Calculated properties

Formula  Space group  System  Method  Result
Zn₃TeS₂  Cc  -  HSE  calculated E_gap 2.50 eV
Cu11MnSiO4(PO4)3  Pm  -  r²SCAN  volume per atom 11.6 A^3/atom
Sb10F29  Cm  -  r2SCAN+rVV10  formation energy per atom -2.47 eV per atom
ZrCo3B2  R-3m  -  r²SCAN  formation energy per atom -0.48 eV per atom
BaNb4O3N2  I4/mmm  -  r²SCAN  volume per atom 13.9 A^3/atom
Ca₄MgNi  F-43m  -  r²SCAN  formation energy per atom -0.04 eV per atom
Zr3InC2Bi  P21/m  -  r²SCAN  calculated E_gap 0.00 eV
Sn₂AsTe  R3m  -  r2SCAN+rVV10  theoretical density 6.03 g/cm3; atomisation energy per atom 3.27 eV per atom; density of states at the Fermi level 0.068 per eV per atom
Ca3SnO3Te  Pmn21  -  r²SCAN  net spin moment 0.00 Bohr magnetons per atom
Pb₂Sc₅Ti₂N₆  P6₃/mmc  -  r2SCAN+rVV10  theoretical density 6.74 g/cm3; atomisation energy per atom 6.14 eV per atom; density of states at the Fermi level 0.244 per eV per atom
MnScHf₃N₅  Cm  neutral nitrogen monovacancy (VN)  r²SCAN  change in total cell magnetization due to one vacancy 0.92 μ_B
(0001) Cr₈Se₁₃ surface  P3  -  RPBE  hydrogen adsorption energy calculated with the RPBE functional 0.06 eV; OH adsorption energy using the revised PBE functional of Hammer, Hansen and Nørskov -0.95 eV; RPBE adsorption energy of H relative to that of OH 1.01 eV